* tetragonal CsSrCl$_{3}$: r²SCAN+rVV10 mean Bader basin volume V$_{Bader}$ of Cs 41.0 Å3, mean Bader basin volume V$_{Bader}$ of Sr 18.2 Å3, mean Bader basin volume V$_{Bader}$ of Cl 37.5 Å3
* NiTa$_{4}$S$_{8}$ (P6$_{3}$/mmc, hexagonal): DFT (r2SCAN) mean Bader basin volume V$_{Bader}$ of Ni 10.4 Å3, mean Bader basin volume V$_{Bader}$ of Ta 12.9 Å3, mean Bader basin volume V$_{Bader}$ of S 21.1 Å3
* anti-CdCl2-type Cs$_{2}$O (R$\bar{3}$m, rhombohedral): r²SCAN+rVV10 mean Bader basin volume V$_{Bader}$ of Cs 38.8 Å3, mean Bader basin volume V$_{Bader}$ of O 18.1 Å3
* LaRh$_{3}$Si$_{2}$ (Imma, orthorhombic): DFT (r2SCAN) mean Bader basin volume V$_{Bader}$ of La 20.1 Å3, mean Bader basin volume V$_{Bader}$ of Rh 18.2 Å3, mean Bader basin volume V$_{Bader}$ of Si 11.9 Å3
* Ti$_{2}$SnC MAX phase: DFT (r2SCAN) mean Bader basin volume V$_{Bader}$ of Ti 9.9 Å3, mean Bader basin volume V$_{Bader}$ of Sn 25.9 Å3, mean Bader basin volume V$_{Bader}$ of C 13.9 Å3
* KGaCl4 (Pnna): r²SCAN+rVV10 mean Bader basin volume V$_{Bader}$ of K 20.8 Å3, mean Bader basin volume V$_{Bader}$ of Ga 10.7 Å3, mean Bader basin volume V$_{Bader}$ of Cl 33.4 Å3
* La$_{3}$Ni$_{2}$IrZn$_{3}$ (P$\bar{6}$2m, hexagonal): DFT (r2SCAN) mean Bader basin volume V$_{Bader}$ of La 22.1 Å3, mean Bader basin volume V$_{Bader}$ of Ni 20.2 Å3, mean Bader basin volume V$_{Bader}$ of Ir 24.3 Å3, mean Bader basin volume V$_{Bader}$ of Zn 17.0 Å3
* Hf$_{2}$AuIn (P4/mmm, tetragonal): DFT (r2SCAN) mean Bader basin volume V$_{Bader}$ of Hf 16.5 Å3, mean Bader basin volume V$_{Bader}$ of Au 23.4 Å3, mean Bader basin volume V$_{Bader}$ of In 24.3 Å3